Simulation summary

cubic TiSn2TaO6 (#225)
functional: PBEsol
density of states within about 0.2 eV of the Fermi level: 0.345 states/eV per atom